At the r2SCAN+rVV10 with HSE06 band edges level, the cubic CeO₂ (110)/monoclinic Ga₂Se₃ (010) interface shows a VBM of CeO₂ relative to Ga₂Se₃ of -2.47 eV and a CBM of CeO₂ relative to Ga₂Se₃ of -1.05 eV.
According to r2SCAN+rVV10, cubic RhSi (110) on top of orthorhombic SrSnO₃ (001) (remark: this method failed a lab check: work of separation) has an interfacial work of separation of 2.30 J/m².
According to r2SCAN+rVV10, Fm-3m Pt(110) on Pnma SrIn2O4(001) (remark: this method failed a lab check: work of separation) has an interfacial work of separation of 1.94 J/m².
At the r2SCAN with hybrid band edges level, Al₀.₉Y₀.₁O₁.₀₉N₀.₂₇/4H-SiC (remark: a learned potential made the glass) shows a hole injection barrier of 1.91 eV.